Calculated properties

| crystal | symmetry | system | method | remark | result |
|---|---|---|---|---|---|
| monoclinic HfO2 | - | (Mg_Hf + Va_O) complex, O site surrounded by 3 Hf atoms averaging 2.08 Å away, m_tot(q = +2) = 0 μB, m_tot(q = +1) = 1 μB | DD-r2SCAN | one charge is never the lowest (negative U); the carrier changes its orbital on the way; one vibration describes it poorly; the host also self-traps holes; from an extrapolated curve; such barriers missed their lab check, and real ones can be far lower | activation barrier for capture of a hole at charge +1, Marcus model 0.32 eV |
| 3C-SiC | - | Cl_C, total magnetic moment 0 μB for q = +3 and 1 μB for q = +2 | r2SCAN meta-GGA | such barriers missed their lab check, and real ones can be far lower | Marcus activation energy for electron capture by the defect in charge state +3 0.72 eV; classical barrier for hole capture at charge state +2 (configuration-coordinate diagram) 1.18 eV; activation barrier for capture of a hole at charge +2, Marcus model 1.33 eV |
| diamond cubic Si | Fd-3m | As on Si's site next to interstitial Si, net spin 0 μB at charge +3 and 1 μB at charge +2 | DD-r2SCAN | one charge is never the lowest (negative U); the pair isn't bound at some charges; the carrier changes its orbital on the way; such barriers missed their lab check, and real ones can be far lower | Marcus activation energy for electron capture by the defect in charge state +3 0.36 eV; classical barrier for hole capture at charge state +2 (configuration-coordinate diagram) 0.03 eV; activation barrier for capture of a hole at charge +2, Marcus model 0.02 eV |
| alpha-quartz SiO2 | - | (S_O + Sn_Si) complex, spin magnetic moments of 0 and 1 μB in charge states +2 and +1, respectively, metastable in charge state +1 | HSE06 hybrid DFT | it has rearranged away from the named sites; one charge is never the lowest (negative U); one vibration describes it poorly; such barriers missed their lab check, and real ones can be far lower | Marcus activation energy for electron capture by the defect in charge state +2 2.26 eV; classical barrier for hole capture at charge state +1 (configuration-coordinate diagram) 0.08 eV; activation barrier for capture of a hole at charge +1, Marcus model 0.01 eV |